Calculated properties

[B3LYP] Ir3Ge7-type molybdenum antimonide: magnetization M = 0.00 μB per atom
[MS2] NiCO3 in R-3c (remark: in its own antiferromagnetic order): magnetization M = 0.00 μB per atom